Calculated properties

SiO2 (amorphous, surface OH: 4.1 nm⁻²), band of the Si-O stretch of OH bonded to Si (mixed with the motion of the slab's own bonds; bend of OH bonded to Si; one mode per cell) at the reacting site after the step O-H* + Si2Cl6 → O-Si(SiCl3)Cl2* + HCl (SiCl3 = trichlorosilyl), 1.5 nm² surface cell by DFT-PBEsol (remark: not checked against measurements; one small patch, and a learned potential made the glass; the product may have lower forms; less sure, as it couples to atoms that were held; rough, from few k-points) → infrared band strength per cell, summed over the two in-plane axes 57 km/mol
Si(110)–H surface, band of the Si-H stretch of SiH bonded to Ge and two Si (one mode per cell) at the reacting site after the step H* + H* → H2(g) (at two bonded surface atoms (Ge-H and Ge-H)), 1.3 nm² surface cell by DFT-PBEsol (remark: not checked against measurements; the product may have lower forms; rough, from few k-points) → infrared band strength per cell, summed over the two in-plane axes 60 km/mol
(NH2 + H)/AlN(10-10) at full coverage (one NH2 atop each surface Al, one H atop each surface N), band of the wag of NH2 bonded to Al (one mode per cell) at the reacting site after the step N-H* + HfCl4 → N-HfCl3* + HCl, 0.9 nm² surface cell by DFT-PBEsol (remark: not checked against measurements; the product may have lower forms; less sure, as it couples to atoms that were held) → I_IR per cell (E ⊥ surface) 4.2 km/mol
β-Si3N4(0001) covered with NH2 (6.0 nm⁻²) and NH (6.0 nm⁻²), band of the rock of NH2 bonded to Si (the highest in wavenumber of 3 such; one mode per cell) at the reacting site after the step N-H* + Hf(NMe2)4 → N-Hf(NMe2)3* + HNMe2, 1.5 nm² surface cell by DFT-PBEsol (remark: not checked against measurements; the product may have lower forms; rough, from few k-points) → infrared band strength per cell, summed over the two in-plane axes 130 km/mol